r2SCAN+rVV10 with HSE06 band edges run on ThNBr in P4/nmm, Y on Th's site, in the growth that favours it most (remark: further charges may be stable) finished: defect formation energy E^f for a mid-gap Fermi level = 0.42 eV
r2SCAN with HSE06 band edges run on SrAl4O7 in C2/c, C on O's site, site 8f at 0.19 0.45 0.1 finished: N_unpaired (q = -2) = 0.00
RPA+ on HSE06's orbitals run on SiC, La migration by the interstitial mechanism, 4H, charge +3 (remark: this method missed its lab check) finished: migration barrier in the (0 0 1) plane = 2.61 eV
r2SCAN+rVV10 with HSE06 band edges run on potassium μ-oxo-bis(pentachlororuthenate(IV)) (K4Ru2OCl10) in I4/mmm, Cl vacancy, site 4e at 0 0 0.24, in equilibrium with the phases into which the crystal would decompose (remark: further charges may be stable) finished: formation energy in the +1 charge state with the Fermi level at the valence band maximum = -0.39 eV
r2SCAN run on YAuGe in P63mc, (10-10) surface, ending in AuGe over 2 Y finished: Au surface-atom displacement along the outward normal, referenced to the slab center = -0.15 Å, Ge surface-atom displacement along the outward normal, referenced to the slab center = 0.01 Å
r2SCAN+rVV10 with HSE06 band edges run on SiSeS in P21/c, F dopant on a Se site finished: ZPL energy for electron capture by the +1 charge state = 2.12 eV, structural relaxation energy after a defect of charge +1 captures an electron = 1.58 eV, mean phonon energy of the q → q − 1 electron-capture transition with q = +1 = 14 meV, HR factor S, lower limit (e⁻ capture, charge state +1) = 115.2, classical nonradiative multiphonon (NMP) barrier for electron capture in charge state +1 = 0.05 eV
r2SCAN+rVV10 run on Mo0.75Nb0.25Se2 in P63/mmc, random alloy finished: average magnitude of the local Nb spin moment (atomic spheres) = 0.05 Bohr magnetons
r2SCAN run on EuSi2O2N2 in P1 finished: net magnetization = 1.00 μ_B/atom
r2SCAN run on Ru2O5(20-1) surface in C2/c, terminated by O (out of 5 O), with a half-occupied layer of Ru, 4 O (out of 5 O) and 2 Ru beneath finished: workfunction = 6.49 eV
PBE0 run on 2H-aluminum nitride, pair made of a B dopant on an Al site and a S dopant on a N site finished: metastable (0/+1) thermodynamic transition level above the valence band edge = 5.54 eV, metastable (-1/0) thermodynamic transition level above the valence band edge = 5.47 eV
r2SCAN run on anticotunnite magnesium silicide(001) surface, Mg-terminated, with Si beneath finished: workfunction = 3.66 eV
r2SCAN with HSE06 band edges run on strontium metavanadate (SrV2O6) in C2/m, La dopant on a Sr site (remark: The perfect crystal gains by a distortion that a defect or a carrier set off in another calculation, so it is probably unstable at 0 K, and these numbers are for the undistorted form) finished: N_unpaired (q = +1) = 0.00, N_unpaired (q = 0) = 1
r2SCAN run on Zn2Ho(011) surface in Imma, HoZn-terminated, with Zn beneath finished: average surface stress (f_xx + f_yy)/2 (positive in tension) = 0.9 N/m
r2SCAN run on rock salt magnesia, migration of the F interstitial, q = +1 (remark: At the highest saddle the closed shell isn't the lowest electronic state; this method missed its lab check) finished: migration energy for three-dimensional diffusion = 2.46 eV
PBE0 run on HfZrO4 in Pc, La on Zr's site next to Mg on Hf's site, an ordered alloy (remark: the host may rearrange around La_Zr–Mg_Hf(-1); the host may rearrange around Mg_Hf(0)) finished: binding energy for (La_Zr-Mg_Hf)⁻¹ formed from La_Zr⁻¹ + Mg_Hf⁰ (isolated defects minus complex) = 1.05 eV
r2SCAN with HSE06 band edges run on CdCuAgSiSe4 in I-4, H at an interstitial site, in the growth that favours it most finished: formation energy in the +1 charge state with the Fermi level at the valence band maximum = 0.89 eV, formation energy in the -1 charge state with the Fermi level at the valence band maximum = 2.80 eV
r2SCAN+U run on VMgLa2O6(0001) surface in R-3, terminated by a half-occupied layer of Mg, with LaO3 beneath finished: E_SS − E_V (filled surface states) = 0.15 eV, average surface stress (f_xx + f_yy)/2 (positive in tension) = -0.2 N/m
HSE06 run on YWN3 in C2/c, (11-1) surface, ending in W over YN, from the bulk band edges finished: E_vac − E_VBM = 3.91 eV
r2SCAN run on CdY2Ge2(100) surface in P4/mbm, terminated by a half-occupied layer of Cd, with Ge beneath finished: average surface stress (f_xx + f_yy)/2 (positive in tension) = 0.5 N/m
r2SCAN run on SrSi6N8 in Imm2, (110) surface, ending in half a plane of Sr over N, from the bulk band edges finished: E_vac − E_VBM = 4.65 eV
HSE06 run on brannerite-type zinc metavanadate, vanadium-on-Zn antisite finished: ZPL energy for electron capture by the +2 charge state = 2.22 eV, structural relaxation energy after a defect of charge +2 captures an electron = 0.63 eV, mean phonon energy of the q → q − 1 electron-capture transition with q = +2 = 83 meV, HR factor S, lower limit (e⁻ capture, charge state +2) = 7.7, classical nonradiative multiphonon (NMP) barrier for electron capture in charge state +2 = 0.99 eV, PL peak position for radiative electron capture by the +2 charge state = 1.58 eV
r2SCAN with HSE06 band edges run on MgSrB2O5 in P21/c, Tb dopant on a Sr site (remark: 4f levels left out) finished: (-1/+1) thermodynamic transition level above the valence band edge = 5.42 eV, (-1/+1) thermodynamic transition level below the conduction band edge = 1.20 eV
DD-RSH-CAM run on hexagonal germania, Al dopant on a Ge site finished: ZPL energy for electron capture by the 0 charge state = 5.04 eV, structural relaxation energy after a defect of charge 0 captures an electron = 1.69 eV, mean phonon energy of the q → q − 1 electron-capture transition with q = 0 = 70 meV, HR factor S, lower limit (e⁻ capture, charge state 0) = 24.1, classical nonradiative multiphonon (NMP) barrier for electron capture in charge state 0 = 1.66 eV, PL peak position for radiative electron capture by the 0 charge state = 3.35 eV
r2SCAN with HSE06 band edges run on magnesium germanium nitride (MgGeN2) in Cm, Al dopant on a Ge site, site 2a at 0.75 0 0.27 (remark: further charges may be stable) finished: emission bandwidth at room temperature for electron capture by a center of charge 0 = 0.48 eV
r2SCAN with HSE06 band edges run on orthorhombic MgSiN2 in Pna21, Fe on Mg's site finished: N_unpaired (q = +1) = 5, N_unpaired (q = 0) = 4, N_unpaired (q = -1) = 3
RPA+ on HSE06's orbitals run on GaP, F migration by the interstitial mechanism, zinc-blende, charge -1 (remark: not checked against measurements) finished: migration energy for three-dimensional diffusion = 1.12 eV
r2SCAN run on antiperovskite Mn3CuN in Pm-3m, (110) surface, ending in 2 Mn over MnCuN finished: workfunction = 3.97 eV
r2SCAN+U+rVV10 run on Mn(H2PO4)2·2H2O(100) surface in P21/c, terminated by a half-occupied layer of O, with H beneath, from the bulk band edges finished: E_vac − E_VBM = 7.14 eV
r2SCAN+rVV10 with HSE06 band edges run on Mg2K2AsP in P4mm, Mg vacancy finished: (-2/-1) thermodynamic transition level above the valence band edge = 0.98 eV, (-2/-1) thermodynamic transition level below the conduction band edge = 1.29 eV
r2SCAN with HSE06 band edges run on TiFeRhAl in F-43m, Ge on Al's site finished: (0/+1) thermodynamic transition level above the valence band edge = 1.29 eV, (0/+1) thermodynamic transition level below the conduction band edge = 0.00 eV
r2SCAN with HSE06 band edges run on Li2B6O9F2 in Cc, Mn dopant on a Li site, site 4a at 0 0.04 0 finished: N_unpaired (q = +2) = 4, N_unpaired (q = +1) = 5, N_unpaired (q = -1) = 5, N_unpaired (q = -3) = 5
r2SCAN run on SrNiSn3 in I4mm, (001) surface, ending in Sr over Sn finished: workfunction = 2.50 eV